First-principles data

Q: What does r2SCAN+rVV10 give for the reaction MoOCl4 → MoOCl3* + Cl* on amorphous HfO2 with 6.7 OH per nm² (1.19 nm² cell) (remark: one patch of a glass that a learned potential made; other bonds change too)?
A: The Mo–O separation at the saddle point for the bond that forms is 1.79 Å, the Cl–Hf separation at the saddle point for the bond that forms is 2.59 Å, the Mo–Cl separation at the saddle point for the bond that breaks is 2.82 Å, the lower bound for the imaginary normal-mode frequency of the first-order saddle point is 43 cm-1 and the ZPE correction to ETS (reference: separated reactants) is 0.03 eV.

Q: What does r2SCAN+rVV10 give for the reaction [C6H9]* + RuO4 → [C6H9]O2RuO2* at a full inhibitor layer of 1-hexyne (bound by BuCCH → C6H9* + ½ H2; 6.3 per nm²), less one molecule per cell, on bare Ru(0001) (1.57 nm² cell) (remark: not checked against measurements; the top may be a constrained point on the way into the layer)?
A: The TS energy relative to separated reactants is -0.65 eV.

Q: What does transition-state theory on optB88-vdW//r2SCAN+rVV10 give for the reaction LaCp3 → La(C5H5)2* + C5H5* (LaCp3 = tris(cyclopentadienyl)lanthanum) at a full inhibitor layer of butanethiol (bound by BuSH → C4H9S* + ½ H2; 5.6 per nm²), less one molecule per cell, on clean TiN (100) facet (1.78 nm² supercell, gas pressure 10 Pa) (remark: not checked against measurements; from a constrained structure, not a true saddle; the final products' energy is unknown; the reference layer relaxed to a lower form; with estimated vibrations)?
A: The log₁₀ of the net reaction rate per surface site (s⁻¹) at 150 °C, side reactions ignored is -56.7, the log₁₀ of the net reaction rate per surface site (s⁻¹) at 250 °C, side reactions ignored is -46.0 and the log₁₀ of the net reaction rate per surface site (s⁻¹) at 350 °C, side reactions ignored is -38.7.

Q: What does transition-state theory on r2SCAN+rVV10 give for the reaction Ru(tmm)(CO)3 → Ru(tmm)(CO)2* + CO* (Ru(tmm)(CO)3 = tricarbonyl(trimethylenemethane)ruthenium) at a full inhibitor layer of (dimethylamino)trimethylsilane (bound by SiMe3(NMe2) → SiC5H14N* + H*; 2.7 per nm²) on clean CoSi2(111) whose top three atomic planes are Si, Co and Si, in that order (1.10 nm² supercell, gas pressure 10 Pa) (remark: not checked against measurements; a higher saddle may lie on the way; a spectator ligand has slipped on or left its metal; from a constrained structure, not a true saddle; the product can fall back, so it assumes a further step that takes 1 s; the top may be a constrained point on the way into the layer; with estimated vibrations)?
A: The log₁₀ of the net reaction rate per surface site (s⁻¹) at 150 °C, side reactions ignored is -31.9, the log₁₀ of the net reaction rate per surface site (s⁻¹) at 250 °C, side reactions ignored is -28.8 and the log₁₀ of the net reaction rate per surface site (s⁻¹) at 350 °C, side reactions ignored is -26.7.